Computed values

## a free-standing (001) film of 6 cation layers cut from monoclinic (P21/c) ZrO2, with 2 H2O taken up on each face per 27 Å² cell
LDA on r²SCAN+rVV10 geometries results
remark: not checked against measurements
formation energy relative to monoclinic P21/c bulk and gas-phase H₂O at 0 K: -108.4 meV per cation

## vacuum-separated Hf₀.₅Zr₀.₅O₂ (011) slab containing 8 cation layers and constructed from the monoclinic structure (space group P21/c), Hf and Zr in alternate planes, with 4 H2O taken up on each face per 38 Å² cell
r²SCAN+rVV10 results
remark: not checked against measurements
formation energy relative to monoclinic P21/c bulk and gas-phase H₂O at 0 K: -155.7 meV per cation

## vacuum-separated HfO₂ (111) slab containing 3 cation layers and constructed from the monoclinic structure (space group P21/c), with 4 H2O taken up on each face per 49 Å² cell
one-shot HSE06 on r²SCAN+rVV10 orbitals and geometries results
remark: not checked against measurements
formation energy relative to monoclinic P21/c bulk and gas-phase H₂O at 0 K: -35.6 meV per cation